formula	system	theory	remark	result
a regular O atom near the interface of amorphous SiO2 on β-Ga2O3(-201)	1.0 Å into the β-Ga2O3 from interface 1, total charge +1, reaction: O-H → H on another O, sought towards the channel's middle	HISS + transition-state theory with a kT/h prefactor	one path at one site in one model; not checked against measurements	log10 of the zero-point-corrected forward rate per second (at 125 °C) -11.8; log10 of the zero-point-corrected forward rate per second (at 400 °C) -1.5; log10 of the zero-point-corrected reverse rate per second (at 125 °C) -11.4; log10 of the zero-point-corrected reverse rate per second (at 400 °C) -1.2
oxygen vacancy (V_O) close to the interface between amorphous HfO₂ and amorphous SiO₂	0.6 Å into the amorphous HfO2 from interface 2, total charge 0, reaction: the O vacancy + H2 → 2 H on its cations	r2SCAN+rVV10 + transition-state theory with a kT/h prefactor	one path at one site in one model; not checked against measurements	log10 of the zero-point-corrected forward rate per second (at 125 °C) 8.2; log10 of the zero-point-corrected forward rate per second (at 400 °C) 10.4; log10 of the zero-point-corrected reverse rate per second (at 125 °C) -12.9; log10 of the zero-point-corrected reverse rate per second (at 400 °C) -2.1
regular Si-O bond near the interface of SiO₂-covered GaN(11̄00)	1.3 Å into the amorphous SiO2 from interface 1, total charge 0, reaction: Si-O + H2O → Si-OH + H-O	HISS + transition-state theory with a kT/h prefactor	one path at one site in one model; the bonds that change differ from those named; may include a change elsewhere in the stack; not checked against measurements	log10 of the zero-point-corrected forward rate per second (at 125 °C) -14.6; log10 of the zero-point-corrected forward rate per second (at 400 °C) -3.1; log10 of the zero-point-corrected reverse rate per second (at 125 °C) -22.7; log10 of the zero-point-corrected reverse rate per second (at 400 °C) -7.9
germanium dangling bond with two Si back-bonds and one Ge back-bond near the SiO₂/Si₀.₅Ge₀.₅(001) interface, Si₀.₅Ge₀.₅ relaxed	1.4 Å into the Si0.5Ge0.5 from interface 1, total charge 0, reaction: Ge• + H2O → Ge-OH + H	r2SCAN + transition-state theory with a kT/h prefactor	one path at one site in one model; the released atom ends up bonded, not free; more than one step, with one saddle converged; not checked against measurements	log10 of the zero-point-corrected forward rate per second (at 125 °C) -4.1; log10 of the zero-point-corrected forward rate per second (at 400 °C) 3.1; log10 of the zero-point-corrected reverse rate per second (at 125 °C) 3.6; log10 of the zero-point-corrected reverse rate per second (at 400 °C) 7.6
a regular In-O bond near the interface of Al2O3 on In-terminated InP(001)	0.5 Å into the amorphous Al2O3 from interface 1, the upper cation-terminated (001) face of InP against Al2O3, total charge 0, reaction: In-O + H2 → In-H + H-O	r2SCAN + transition-state theory with a kT/h prefactor	one path at one site in one model; the bonds that change differ from those named; may include a change elsewhere in the stack; not checked against measurements	log10 of the zero-point-corrected forward rate per second (at 125 °C) 10.0; log10 of the zero-point-corrected forward rate per second (at 400 °C) 11.4
vacant N site near the interface of Si₃N₄ on both polar faces of Al₀.₂₅Ga₀.₇₅N	5.8 Å into the Al0.25Ga0.75N from interface 2, the N face, (000-1), of Al0.25Ga0.75N against Si3N4, total charge +2, reaction: H in the N vacancy → the vacancy + H on a nearby anion	HISS + transition-state theory with a kT/h prefactor	one path at one site in one model; not checked against measurements	log10 of the zero-point-corrected forward rate per second (at 125 °C) -18.7; log10 of the zero-point-corrected forward rate per second (at 400 °C) -5.5
near-interface dangling-bond defect on a Si atom bonded to three O atoms, in SiO₂ on (001) silicon (model 3)	3.6 Å into the amorphous SiO2 from interface 2, total charge 0, reaction: Si-H + NH3 → Si-NH2 + H2	r2SCAN+rVV10 + transition-state theory with a kT/h prefactor	one path at one site in one model; the reactants have a lower arrangement; not checked against measurements	log10 of the zero-point-corrected forward rate per second (at 125 °C) -2.4; log10 of the zero-point-corrected forward rate per second (at 400 °C) 4.1